First-principles data

r2SCAN+U predicts that MoAl₂Ac₃O₉ in P-3m1 has a 3p orbital population per Al atom (occupied states) of 0.6, a band center ε_3p − E_VBM of occupied Al states of -5.50 eV, a 6d orbital population per Ac atom (occupied states) of 1.0, a band center ε_6d − E_VBM of occupied Ac states of -4.30 eV, a 5f orbital population per Ac atom (occupied states) of 0.4 and a band center ε_5f − E_VBM of occupied Ac states of -3.85 eV.
r2SCAN gives double perovskite TiMgGd₂O₆ a valence-band hole effective mass at an angle of 2° to the reciprocal axis c* of 2.1 m_0, a b-axis hole effective mass of 4.5 m_0 and an effective hole mass along a direction 2° from the a axis of 5.2 m_0.
r2SCAN predicts that Hf₃AlN₂ in P6₃/mmc has a N_3p(EF) of Al in states/(eV·Al atom) of 0.083, a N_5d(EF) of Hf in states/(eV·Hf atom) of 0.47 and a N_2p(EF) of N in states/(eV·N atom) of 0.066.
r2SCAN predicts that Al₅Zr₃ in Pmmm has a free-carrier plasma energy without interband screening of 4.08 eV, a smallest principal Drude plasma energy ħω_p of 3.67 eV, a lowest plasmon frequency of 16.27 eV, a total solar absorptance of an opaque surface of 44 %, a fraction of daylight transmitted by a 10-nm-thick film of 23 % and a hyperbolic spectral bandwidth Δ(ħω) of 0.00 eV.
r2SCAN predicts that LaSrS₂F in P4/nmm has a shear elastic modulus of 12.4 GPa, an E-modulus of 34.8 GPa, a Poisson coefficient of 0.40, a ρ of 4.23 g/cm3, a bulk modulus (K) of 58.4 GPa and a universal elastic anisotropy index of 27.
HSE06 gives C₂₄H₈O₆ in P2₁/c a computed direct gap Eg^dir of 1.59 eV and a computed band gap with SOC of 1.59 eV.
r2SCAN predicts that Cu2C2N3H2Br2 in C2/c has a hydrostatic pressure coefficient of the energy gap of -20.3 meV/GPa, a computed band gap volume deformation potential of 0.53 eV, a computed aV (lowest direct gap) of 0.43 eV, a d ln M/d ln V of 0.09 and a bulk modulus (K) of 26.3 GPa.
r2SCAN predicts that Bi₂InPd₃ in Cmcm has a lightness in the CIE L*a*b* color space of 85, a redness (a*) of 0.00, a CIELAB b* (+ yellow, − blue) of 8 and a chroma C* of 8.
r2SCAN predicts that La5O4(TeO3)2Br3 in C2/m has a hull distance of 0.0 meV atom⁻¹, a cohesive energy per atom of 5.66 eV/atom, a ρ of 5.66 g/cm3 and a formation energy E_f calculated with spin–orbit coupling (SOC) of -2.826 eV/atom.
r2SCAN gives TiNi7 in P-6m2 a free-carrier plasma energy without interband screening of 3.44 eV, a smallest principal Drude plasma energy ħω_p of 3.25 eV, a lowest plasmon frequency of 10.79 eV, a localised surface plasmon Q factor (−ε1/ε2) for 633 nm light of 0.11, a total solar absorptance of an opaque surface of 34 % and a fraction of daylight transmitted by a 10-nm-thick film of 17 %.
r2SCAN+U predicts that Mn₄K₃F₁₂ in Im-3m has a magnitude of e²qQ/h at the Mn site of 7.53 MHz, a highest pure quadrupole resonance frequency of manganese of 2.26 MHz, a zz component of the F electric-field-gradient tensor in its principal axis system of 8.71 ×10²¹ V/m² and a (Vxx − Vyy)/Vzz at the F site of 0.10.
r2SCAN+rVV10 shifted to the HSE06 gap gives Sr₆TeSe₂S₃ in C2/m a n(0) of 2.17, an optical dielectric constant of 4.71, an index of refraction n for 589 nm light of 2.28, a long-wavelength birefringence of 0.004, a Δn(589 nm) of 0.007 and an Abbe number Vd of 14.
r2SCAN+rVV10 predicts that Cm₂SeCl₄ in C2/c has a largest sphere-integrated spin magnetic moment of 6.71 μB and an energy by which the best altermagnetic configuration is favored over the best non-altermagnetic one of -1.4 meV per magnetic atom.
r2SCAN+rVV10 gives CaSn3I8 in R-3m a formation energy from the elements of -0.85 eV/atom.
r2SCAN predicts that LuY7O12 in I212121 has a B/G of 2.25, a longitudinal wave velocity of 6.58 km/s, a transverse elastic wave velocity vt of 3.48 km/s, an average sound speed v_avg of 3.89 km/s, a Debye temp. of 471 K and a κL,min of 1.2 W m-1 K-1.
r2SCAN predicts that Pt₁₂Ni₃V in P4/mmm has a DOS(EF) (with SOC) of 1.21 per eV per atom and a cohesion energy calculated with SO coupling of 5.20 eV/atom.
r2SCAN gives ThLa₂S₅ in Pnma a 3p orbital population per S atom (occupied states) of 4.6 and a band center ε_3p − E_VBM of occupied S states of -1.97 eV.
r2SCAN predicts that Pd₃HgO₆ in Cmmm has a hull distance of 0.0 meV atom⁻¹, a cohesive energy per atom of 3.53 eV/atom, a ρ of 8.76 g/cm3 and a formation energy E_f calculated with spin–orbit coupling (SOC) of -0.549 eV/atom.
r2SCAN+rVV10 predicts that BaLaAgTe3 in P21/m has a zz component of the Ag electric-field-gradient tensor in its principal axis system of 2.02 ×10²¹ V/m², a (Vxx − Vyy)/Vzz at the Ag site of 0.01, a zz component of the Ba electric-field-gradient tensor in its principal axis system of -2.52 ×10²¹ V/m², a (Vxx − Vyy)/Vzz at the Ba site of 0.60, a magnitude of e²qQ/h at the Ba site of 14.4 MHz and a highest pure quadrupole resonance frequency of barium of 7.60 MHz.
HSE06 gives butter of arsenic in P2₁2₁2₁ a computed bandgap energy of 4.90 eV.
r2SCAN+rVV10 predicts that Y₃La₅As₈ in R-3m has an optical dielectric constant (real part, 633 nm) of 8.2 and an optical dielectric constant (imaginary part, 633 nm) of 9.1.
r2SCAN+U predicts that Na2CaVO(PO4)2 in Pnma has an electron DOS mass mde of 14 m_0, a conduction band effective density of states Nc at 300 K of 1.3e+21 cm^-3, an energy of the next same-spin conduction band above the lowest conduction band of 0.00 eV, an energy of the opposite-spin conduction band minimum above the CBM of 0.77 eV, a hole effective mass of 23 m_0 and a hole density-of-states effective mass of 11 m_0.
r2SCAN predicts that MgSc4Se5 in I4/m has a N_3d(EF) of Sc in states/(eV·Sc atom) of 1.16 and a N_4p(EF) of Se in states/(eV·Se atom) of 0.062.
r2SCAN gives AuSc₂Si₂ in C2/m a DOS(EF) (with SOC) of 0.53 per eV per atom.
r2SCAN+rVV10 predicts that LiPaBr5 in C2/c has an electron DOS mass mde of 18 m_0, a conduction band effective density of states Nc at 300 K of 1.9e+21 cm^-3, an energy of the next same-spin conduction band above the lowest conduction band of 0.11 eV, a hole density-of-states effective mass of 29 m_0, an effective density of states in the valence band at 300 K of 3.9e+21 cm^-3 and a separation of the two highest valence bands in the VBM spin channel of 2.10 eV.
HSE06 predicts that IrMgLiH₆ in P-43m has a computed bandgap energy of 4.58 eV.
r2SCAN+rVV10 predicts that C₁₅H₁₆N₂O₅ in P2₁ has a 2p orbital population per C atom (occupied states) of 2.8, a band center ε_2p − E_VBM of occupied C states of -4.69 eV, a 1s orbital population per H atom (occupied states) of 0.6, a band center ε_1s − E_VBM of occupied H states of -6.03 eV, a 2p orbital population per O atom (occupied states) of 4.5 and a band center ε_2p − E_VBM of occupied O states of -3.76 eV.
r2SCAN+rVV10 gives Cs5Am2S4AtCl8 in Immm a computed direct gap Eg^dir of 0.63 eV and a computed band gap with SOC of 0.17 eV.
r2SCAN predicts that VZrSi in I4/mmm has a first-neighbor distance r(V–Si) of 2.59 Å and a first-neighbor distance r(Zr–Si) of 2.72 Å.
r2SCAN+rVV10 gives orthorhombic silicon(IV) selenide in Ibam an electron mass parallel to the b-axis of 0.50 m_0, a conduction-band effective mass along a of 0.59 m_0 and an electron mass parallel to the c-axis of 1.5 m_0.
r2SCAN predicts that Pt₄Pd₅Ge₄ in I4/m has a N_4d(EF) of Pd in states/(eV·Pd atom) of 0.21, a N_5d(EF) of Pt in states/(eV·Pt atom) of 0.22, a N_4s(EF) of Ge in states/(eV·Ge atom) of 0.054 and a N_4p(EF) of Ge in states/(eV·Ge atom) of 0.25.
r2SCAN predicts that ZnCa₂Ge₃ in P6₃/mmc has a reflectance trough wavelength of 430 nm and a R_min at the reflectivity dip of 48 %.